Calculations on migration of the O vacancy in CaO (ion charge: -2, path: the easiest) with r2SCAN on a learned potential's paths yield a migration energy ΔE_m of 1.95 eV. With DFT-r2SCAN, we obtain for the (111) surface of tetragonal RhGa₃ (space group P4₂/mnm) (top layer half a layer of Ga, then Ga) a direction-averaged surface stress (tensile positive) of 2.2 N/m. With DFT-r2SCAN, we obtain for the (001) surface of Zr2NiP (space group P21/m) (ending in Zr over P) a direction-averaged surface stress (tensile positive) of -1.0 N/m. With DFT-HSE06, we obtain for the Hf_Al–Hf_Al pair in sapphire (Al₂O₃) (remark: shallow levels aren't counted) a highest stable charge state q_max of 2 e. With DFT-r2SCAN, we obtain for the (110) surface of cubic ScAu (space group Pm3̄m) (top layer ScAu, then ScAu) a work function of 3.70 eV. With DFT-HSE06, we obtain for the (10-12) surface of SrTa4O11 (space group P6322) (ending in O over Ta2O, O and 5 O, from the bulk band edges) an electron affinity of 2.78 eV. With r2SCAN+rVV10 with HSE06 band edges, we obtain for V_F in orthorhombic CH₁₀AlFN₂O₆P₂ (space group Cmcm) (remark: further charges may be stable) a zero-phonon line (ZPL) for hole capture at q = 0 of 5.33 eV, a d_FC (hole capture, initial charge state 0) of 1.88 eV, an avg. phonon energy (h⁺ capture at q = 0) of 74 meV, a HR factor S, lower limit (h⁺ capture, charge state 0) of 25.5, a classical hole capture barrier (q = 0) of 1.58 eV and an emission peak energy for radiative hole capture in charge state 0 of 3.44 eV. Calculations on the (011̄2) surface of rhombohedral BaPtF₆ (space group R3̄m) (top layer F, then 2 F) with DFT-r2SCAN yield an outward displacement of the outermost F atoms relative to the slab centre of -0.07 Å. Calculations on the (121) surface of monoclinic SnPO₃F (space group P2₁/c) (top layer 2 O, then O, from the bulk band edges) with DFT-HSE06 yield an E_vac − E_VBM of 7.09 eV. Calculations on the (011̄1) surface of trigonal Mg₃Nb₆O₁₁ (space group P3̄m1) (top layer half a layer of Mg, then Nb, from the bulk band edges) with DFT-r2SCAN yield an E_vac − E_VBM of 2.80 eV. With DFT-r2SCAN, we obtain for a neutral V vacancy in A15 V3Ir (space group Pm-3n) (V-rich) an unrelaxed E_form of 3.50 eV and a ΔM_tot of 0.0 μ_B. Calculations on the (001) surface of LaSn2 (space group Cmmm) (ending in half a plane of La2Sn over 3 Sn) with DFT-r2SCAN yield a surface energy per unit area of 1.00 J m⁻². Calculations on the (110) surface of RbAu (space group Pm-3m) (ending in RbAu over RbAu, from the bulk band edges) with DFT-r2SCAN yield an E_vac − E_VBM of 3.29 eV. With DFT-r2SCAN, we obtain for the (100) surface of orthorhombic Eu₂GeB₂O₈ (space group Pbcn) (top layer O, then B) a site-projected magnetic moment of the outermost Eu atoms of 6.03 μ_B. With r2SCAN+rVV10 with HSE06 band edges, we obtain for O_As in trigonal SrMg₂As₂ (space group P3̄m1) (at the allowed chemical potentials that minimize its formation energy) a formation energy at the VBM for charge state +1 of 0.89 eV, a formation energy at the VBM for charge state 0 of 2.38 eV and a formation energy at the VBM for charge state -1 of 4.54 eV. Calculations on the (001) surface of Magnéli phase V₅O₉ (space group P1̄) (top layer O, then O and 2 V and, on the other side, top layer O, then V₂O) with DFT-r2SCAN yield a surface energy averaged over both terminations of 1.28 J m⁻² and a mean tensile surface stress averaged over in-plane directions of -0.1 N/m.